First-principles data

olivine-type LiInSiO<sub>4</sub> by r²SCAN => electronic dielectric constant 3.13, frequency of the lowest-lying optical mode 88 cm-1, highest phonon frequency at Γ with the non-analytical term correction 1070 cm-1, dielectric factor 1/ε∞ − 1/ε0 in the Fröhlich coupling 0.2109
chalcopyrite lithium aluminum ditelluride by r²SCAN => electronic dielectric constant 5.60
CaB2O4 in Pbcn by r2SCANh => electronic dielectric constant 2.66, min. optical phonon freq. (Γ point) 76 cm-1, highest phonon frequency at Γ with the non-analytical term correction 1624 cm-1
SrBiO<sub>3</sub> in P2<sub>1</sub>/c, monoclinic by HSE => electronic dielectric constant 5.69, min. optical phonon freq. (Γ point) 59 cm-1, highest phonon frequency at Γ with the non-analytical term correction 588 cm-1
In<sub>2</sub>BAs<sub>3</sub>O<sub>12</sub> in P6<sub>3</sub>/m, hexagonal by r2SCANh => electronic dielectric constant 2.91, min. optical phonon freq. (Γ point) 56 cm-1, highest phonon frequency at Γ with the non-analytical term correction 1424 cm-1
Sr<sub>3</sub>Hf<sub>2</sub>O<sub>7</sub> in Ccce, orthorhombic by PBE0 => electronic dielectric constant 3.69, min. optical phonon freq. (Γ point) -85 cm-1, highest phonon frequency at Γ with the non-analytical term correction 826 cm-1
CuPN2 in I-42d by r2SCANh => electronic dielectric constant 5.58, min. optical phonon freq. (Γ point) 119 cm-1, highest phonon frequency at Γ with the non-analytical term correction 1144 cm-1
Al2Te4O11 in P21/c by HSE => electronic dielectric constant 3.64, min. optical phonon freq. (Γ point) -31 cm-1, highest phonon frequency at Γ with the non-analytical term correction 889 cm-1
Cd<sub>5</sub>OS<sub>4</sub> in I-4m2, tetragonal by r²SCAN => electronic dielectric constant 5.70
AgAlGeSe<sub>4</sub> in I-4, tetragonal by r2SCANh => electronic dielectric constant 6.45, min. optical phonon freq. (Γ point) 50 cm-1, highest phonon frequency at Γ with the non-analytical term correction 386 cm-1
scandium digermanate in P2<sub>1</sub>/c, monoclinic by r²SCAN => electronic dielectric constant 3.62, min. optical phonon freq. (Γ point) -56 cm-1, highest phonon frequency at Γ with the non-analytical term correction 1092 cm-1
barium zinc niobium oxide in P-3m1, trigonal by r²SCAN => electronic dielectric constant 4.72, min. optical phonon freq. (Γ point) 96 cm-1, highest phonon frequency at Γ with the non-analytical term correction 787 cm-1, lowest polar phonon frequency 96 cm-1, Δn(0) 1.74
Li<sub>2</sub>MgGeTe<sub>4</sub> in I-4, tetragonal by HSE => electronic dielectric constant 5.80, min. optical phonon freq. (Γ point) 46 cm-1, highest phonon frequency at Γ with the non-analytical term correction 340 cm-1
SrZn<sub>2</sub>O<sub>3</sub> in Cmc2<sub>1</sub>, orthorhombic by r2SCANh => electronic dielectric constant 3.54, min. optical phonon freq. (Γ point) 83 cm-1, highest phonon frequency at Γ with the non-analytical term correction 588 cm-1
ScAl<sub>3</sub>C<sub>3</sub> in P6<sub>3</sub>/mmc, hexagonal by HSE => electronic dielectric constant 9.04, min. optical phonon freq. (Γ point) 67 cm-1, highest phonon frequency at Γ with the non-analytical term correction 871 cm-1
Hf<sub>3</sub>Ni<sub>3</sub>Sb<sub>4</sub> in I-43d, cubic by r²SCAN => electronic dielectric constant 28.10, min. optical phonon freq. (Γ point) 76 cm-1, highest phonon frequency at Γ with the non-analytical term correction 283 cm-1, mean polar phonon frequency 119 cm-1